Calculations on RuAu5 [Cmmm] with DFT (PBEsol) (remark: without LO-TO splitting) yield a highest zone-center phonon of 177 cm⁻¹.
With DFT (PBEsol), we obtain for CsAlH2 [Cmcm] a calculated smallest direct gap of 0.843 eV.
Calculations on LaYSe4 [C2/m] with DFT (r2SCAN) yield a formation energy of -1.9 eV per atom.
With DFT (r2SCAN), we obtain for Na3LuBrCl5 [P1] (remark: without LO-TO splitting) a highest zone-center phonon of 269 cm⁻¹.
With DFT (r2SCAN), we obtain for TaIrCu [Cmcm] a volume of 15 Å³ per atom.
With hybrid DFT (HSE06), we obtain for NiCo2In3 [P4/mmm] (remark: doubtful) a volume of 16 Å³ per atom.
With hybrid DFT (HSE06), we obtain for In2GaP2Bi [Cm] a calculated band gap of 0.0 eV.
With DFT (PBEsol), we obtain for Si4GeSn3 [Cm] (under uniaxial strain of -2% in the [100] direction) (remark: without LO-TO splitting) a highest zone-center phonon of 421 cm⁻¹.
Calculations on SrPdH6 [R-3m] (-2.25% [0001] uniaxial strain, lateral dimensions fixed) with revPBE0 yield a calculated band gap of 3.4 eV.
With HSE06+D3(BJ), we obtain for Zr3S3Se2Te [P3m1] a formation energy of -1.6 eV per atom.
Calculations on K3NaSiCN4 [Cm] with DFT (PBEsol) (remark: doubtful: the cell and its end members may not have kept one structure) yield an energy of mixing from K4SiCN4 and Na4SiCN4 in the C2/m structure of 16.92 meV/atom.
Calculations on Cd3S2Te [R3m] with Stillinger-Weber (force field) yield a volume of 28 Å³ per atom.
Calculations on CsRb3Se2 [P-4m2] with DFT (PBEsol) yield an electron effective mass of 0.31 electron masses.
With DFT (PBEsol), we obtain for TaNi6Ga [P-6m2] a volume of 11 Å³ per atom.
Calculations on Ga3In2Bi3Sb2 [C2] with PET-OMat-S (machine-learned potential) yield a bulk modulus of 35 GPa.
With DFT (PBEsol), we obtain for dizirconium carbide (Zr2C) [Fd-3m] (lattice fixed to that of Ti2C) a density of states within about 0.4 eV of the Fermi level of 0.615 states/eV per atom.